| crystal | symmetry | theory | result |
|---|---|---|---|
| TaPd6Au | P4/mmm, no. 123 | r²SCAN | CIE L* 84; CIELAB a* 0.00; b* (CIELAB color) 2; chroma C* 2 |
| C8H3BrO4Zn | P21/c | r2SCAN+rVV10 shifted to the HSE06 gap | E_onset (direct absorption, α = 1/μm) 4.26 eV; calculated E_onset − E_g 0.06 eV; E_onset (direct absorption, α = 10/μm) 4.44 eV; linear absorption coefficient (direct transitions, 589 nm) 0.00 per μm; ideal PCE at 0.5 μm absorber thickness (direct transitions only) 0.0 % |
| Nb2Rh9Pd | P4/mmm | r²SCAN | mean Nb Bader volume 11.7 Å3; mean Rh Bader volume 14.9 Å3; mean Pd Bader volume 14.4 Å3 |
| LaMgReO6 | P312, no. 149 | r²SCAN | modulus of the magnesium nuclear quadrupole coupling e²Qq/h 0.688 MHz; highest nuclear quadrupole resonance frequency of magnesium 0.206 MHz; electric field gradient V_zz at Re 0.86 ×10²¹ V/m²; rhenium electric field gradient (EFG) asymmetry parameter 0.00; modulus of the rhenium nuclear quadrupole coupling e²Qq/h 40.1 MHz; highest nuclear quadrupole resonance frequency of rhenium 12.0 MHz |
| MnPuCl6 | C2/m, no. 12 | r2SCAN+U+rVV10 | m_e* along [10−1] 2.2 m_0 |
| Ba2PtAu2 | C2/m, no. 12 | r²SCAN | volume per atom 29.9 A^3/atom |
| K3AsF6 | P21/c, no. 14 | r²SCAN | hole mass along the b-axis 6.7 m_0; hole eff. mass (18° from ab-plane normal) 9.9 m_0; valence-band hole effective mass at an angle of 18° to a 10 m_0 |
| K2Na3LiI6 | C2/m, no. 12 | r2SCAN+rVV10 | modulus of the lithium nuclear quadrupole coupling e²Qq/h 0.016 MHz; highest nuclear quadrupole resonance frequency of lithium 0.008 MHz |
| MgHfTeO6 | P-31c, no. 163 | r²SCAN | mean net atomic charge of Mg from Bader analysis 1.79 e; mean net atomic charge of Hf from Bader analysis 2.72 e; mean net atomic charge of Te from Bader analysis 3.43 e; mean net atomic charge of O from Bader analysis -1.32 e |
| Cs2AgU3S8 | Cm, no. 8 | r2SCAN+rVV10 | magnetisation μ_0M 0.13 T; P(E_F) 100 % |
| In2CrSnBr6 | P-1, no. 2 | r2SCAN+U+rVV10 | indium 5s occupation number per atom 1.9; indium 5s band centre (filled states only, valence band top at zero) -2.52 eV; indium 5p occupation number per atom 0.8; chromium 3d occupation number per atom 4.7; chromium 3d band centre (filled states only, valence band top at zero) -1.72 eV; tin 5s occupation number per atom 1.9 |
| Mn5Co | P4/mmm | r²SCAN | nearest-neighbour Mn–Co distance 2.50 Å; closest Mn–Mn contact distance 2.61 Å |